r²SCAN predicts that Pd5Pt2Ga3 (C2/m) (remark: metallic, and in good metals electrons carry most of the heat) has a bulk modulus divided by modulus of rigidity of 3.16, a longitudinal acoustic velocity of 4.50 km s⁻¹, a shear sound velocity of 2.13 km s⁻¹, an average sound velocity of 2.39 km s⁻¹, a T_Debye of 290 K and a κL,min of 0.81 W/(m K).